1. monoclinic ordered W0.5Mo0.5S0.75Te1.25 in Pm, no. 6, -2.4% biaxial strain parallel to (001): rev-vdW-DF2 d_max from Te to its first coordination shell 2.737 angstrom, out-of-plane strain normal to (001) 1.219 %
2. monoclinic ordered WSe1.75Te0.25 in Pm, no. 6, +1.6% biaxial strain parallel to (001): r2SCAN+D3(BJ) d_max from Te to its first coordination shell 2.715 angstrom, out-of-plane strain normal to (001) -0.684 %
3. orthorhombic BaAg2ZrTe4 in Cmm2, no. 35, at 1 GPa: DFT (PBE) d_max from Te to its first coordination shell 3.002 angstrom, volume change -4.861 %
4. orthorhombic MnTe in Cmcm, no. 63: DFT (PBEsol) d_max from Te to its first coordination shell 2.841 angstrom
5. β-Ag2Te in P21/c, no. 14, +0.8% biaxial strain parallel to (010): r2SCAN meta-GGA d_max from Te to its first coordination shell 3.180 angstrom, out-of-plane strain normal to (010) -0.888 %
6. monoclinic Sn6SSe3Te2 in C2/m, no. 12, +2.4% biaxial strain parallel to (001): r2SCAN meta-GGA d_max from Te to its first coordination shell 3.279 angstrom, out-of-plane strain normal to (001) -2.153 %
7. orthorhombic ordered MoS1.5Te0.5 in Imm2, no. 44: PBE+D3(BJ) d_max from Te to its first coordination shell 2.695 angstrom